compound	space group	method	Young's modulus [GPa]
AlCuHgTe4Zn	I-4	r2SCAN+rVV10	59